Formula  Symmetry  System  measured  Theory  Remark  Result
Cu3NbSe3S  R3m, #160  ε_biax = +2% in the (11-20) plane  -  r2SCAN  -  hole conductivity effective mass (directional harmonic mean) 0.670 m₀; strain energy per atom 4.236 meV atom⁻¹; mean in-plane stress σ∥ (positive = tensile) 1.490 GPa
ordered Sn0.2Si0.8C  P3m1, #156  -  -  PET-MAD-S 1.6 (machine-learned potential)  -  lowest q = 0 optical phonon frequency ν_opt (minus sign if imaginary) 102.6 cm⁻¹
LiAg  R-3m  on the lattice of LiCu  -  PBE  -  calculated band gap Eg 0.00 eV
Ga2AlNAs2  I-4m2, #119  -  -  PET-OMAD-S (machine-learned potential)  -  C44 54.09 GPa; Hill-averaged Poisson ratio 0.294; theoretical Vickers hardness (Hv, empirical model) 6.378 GPa; polycrystalline longitudinal sound velocity 5.399 km s⁻¹; polycrystalline shear wave velocity 2.915 km s⁻¹; Debye temperature from elastic constants 367.0 K
Mo3ReS4Se4  P3m1, #156  -  -  LDA  -  net magnetization 0.00 μ_B/atom
ordered Na0.5Li0.5Ge2O3  P-3m1, #164  -  -  r2SCAN  doubtful  DOS near EF (about ±0.4 eV) 0.314 states/eV per atom
CoMoRuAu  F-43m  at 2 GPa  -  PBE  -  lattice constant a 6.178 Å; density ρ 12.76 g/cc; mean nearest-neighbor separation 2.675 Å; mean distance between the cobalt site and the 8 closest atoms 2.675 Å
Cu3Se2  P4mm, #99  -  Cu3Se2 (P-421m): formation enthalpy = -96.8 kJ/mol, or -0.201 eV/atom (298.15 K, mean of direct synthesis calorimetry and electrochemical cell results)  PBE  doubtful: it includes the strain energy of another functional's geometry  E_f -0.07 eV atom⁻¹
TaPdGe  P4/nmm, #129  -  -  PBE  -  DOS near EF (about ±0.2 eV) 0.678 states/eV per atom
TaAs  I41md  -  -  rev-vdW-DF2  -  compression modulus 177 GPa
AgI  -  sheet  -  PBEsol  -  CBM depth below vacuum 3.51 eV
LiCaSb  P4/nmm  -  -  PBEsol  doubtful  effective mass of electrons 0.17 m₀
Be4SeTe3  P-4m2  -  -  rVV10  -  effective mass of electrons 0.35 m₀
TiMoCo6  P-6m2, #187  ε_biax = -2.4% in the (0001) plane  -  MACE-MPA-0 (machine-learned potential)  -  strain energy per atom 17.76 meV atom⁻¹; mean in-plane stress σ∥ (positive = tensile) -10.55 GPa
PtNi3SiGe3  Pm  +1.6% biaxial strain in the (001) plane  -  PET-OMat-S (machine-learned potential)  -  cell volume per atom 14.3 Å3/atom
WSSe  P-3m1  +2.4% uniaxial strain along [1-100]  -  PET-MAD-S 1.6+D3(BJ) (machine-learned potential)  -  lowest q = 0 optical phonon frequency ν_opt (minus sign if imaginary) 15.73 cm⁻¹
ordered Ge0.5Si0.5CrS3  R3, #146  -  -  LDA  not the ground state  cell volume per atom 17.7 Å3/atom
simple cubic silicon  -  ε_biax = +2% in the (111) plane  -  GFN1-xTB (tight binding)  -  DOS near EF (about ±0.2 eV) 0.648 states/eV per atom; Fermi-surface average of vF 7.901 10⁵ m/s; strain energy per atom 9.487 meV atom⁻¹; mean in-plane stress σ∥ (positive = tensile) 4.069 GPa
ordered MoS1.5Te0.5  P-6m2, #187  15% unlike-species pairs, P3m1 ordering  -  PBE  doubtful: it includes the strain energy of another functional's geometry  E_f -0.66 eV atom⁻¹
GeSiCSn  Pmm2, #25  -  -  PBEsol  -  cell volume per atom 17.8 Å3/atom
RuNi  P4/mmm, #123  sheared by +3% between the [001] and [100] axes  -  r²SCAN+rVV10  -  calculated band gap Eg 0.00 eV
L12 Ni3In  -  -  -  PET-OMat-S (machine-learned potential)  -  cell volume per atom 13.0 Å3/atom
ordered In0.5Al0.5Sb  P3m1, #156  -  -  r2SCAN  -  calculated minimum direct energy gap 0.840 eV
Sr2Ni5Cd5  P-6m2  -  -  PBE  -  density ρ 7.124 g/cc; mean nearest-neighbor separation 2.689 Å; lattice constant a 5.713 Å; c lattice constant 8.500 Å; Ni-site bond distance averaged over the first neighbor shell 2.665 Å